compound	symmetry	system	theory	lattice constant a [Å]	lattice constant b [Å]	lattice constant c [Å]	mean distance from the doped site to its 11 nearest neighbours [Å]	change in volume per atom [%]
triclinic Au8 Ca3 Si3	P1̄, No. 2	Ag-for-Au substitution (site 4 of 4), site fraction 1/16	DFT (PBEsol)	4.486	8.254	8.453	2.909	0.083